formula & symmetry & method & theoretical minimum direct band gap [eV] \\
\hline
GaAl4N5 & P63mc & r²SCAN & 3.99 \\
Si₂CO₆ & R3̄, No. 148 & r²SCAN & 6.21 \\
NiS & P6₃/mmc, No. 194 & HSE06 & 2.46 \\
Fe₃ZnAg₃F₁₄ & R3̄m, No. 166 & HSE06 & 1.35 \\
CdHg₃O₄ & R3̄m, No. 166 & HSE06 & 0.90 \\
Cd3IrO6 & P21/c & HSE06 & 1.53 \\
IrCu₃O₅ & P1̄, No. 2 & r²SCAN & 0.14 \\
GaBiO₃ & C2/c, No. 15 & HSE06 & 4.00 \\